Calculated properties

We ran SevenNet-0 (machine-learned potential) on Ba2N2H (space group C2/c) and found that its formation energy is -0.59 eV per atom.
When Ga₂AlP₃ (space group #119) ((001) plane strained biaxially by -0.75%) is calculated with DFT-PBEsol, the computed smallest direct gap is 1.707 eV.
We ran DFT-PBEsol on ZrPtAl (space group P-62m) and found that its volume is 17.5 Å³ per atom.
We ran DFT-HSE06 on TaVTi4Ga2 (space group I4/mmm) (remark: doubtful) and found that its lowest optical phonon at the zone centre (negative if imaginary) is 81.26 cm⁻¹.
We ran Stillinger-Weber (force field) on Hg₄Se₃Te (space group #25) and found that its shear modulus (Hill average) is 17.25 GPa, its Young's modulus (Hill average) is 46.29 GPa, its Poisson's ratio (Hill average) is 0.342, its longitudinal speed of sound in a polycrystal is 2.954 km/s, its transverse speed of sound in a polycrystal is 1.448 km/s and its elastic Debye temperature is 156.8 K.
When ZrSn3S6Se2 (space group R-3m) is calculated with DFT (LDA), the computed band gap is 0.35 eV.
We ran HSE12s on Gd₃GaO (space group #221) (remark: not the ground state; without LO-TO splitting) and found that its highest zone-center phonon frequency is 346 cm⁻¹.
When Hg₄SiGe₃Te₄ (space group #156) ((0001) plane strained biaxially by -2.25%) is calculated with LDA (VWN), the computed band gap is 0.00 eV.
When SiGe₇ (space group #115) (-2% [110] uniaxial strain) is calculated with PET-OMAD-S (machine-learned potential), the volume is 22.2 Å³ per atom.
When chalcopyrite MgGeSb₂ is calculated with rev-vdW-DF2 (remark: doubtful: it includes the strain energy of another functional's geometry), the formation energy is -0.06 eV per atom.
We ran DFT-HSE06 on Mg₃ZrAg₄ (space group #123) and found that its computed band gap is 0.00 eV.
When CsNbCl6 (space group R-3) (at 8 GPa) is calculated with DFT-PBEsol (remark: without LO-TO splitting), the highest zone-center phonon frequency is 394 cm⁻¹.